hydrogen interstitial defect in a-In-Al-O, In/Al = 2/1, mean over sites by DD-PBE0 (remark: a learned potential made the glass; not checked against measurements; some of its traps are shallow in r2SCAN, and may ionise in a larger cell) -> reaction energy ΔE for converting the hydride to OH beside two trapped electrons in the -1 charge state -0.44 eV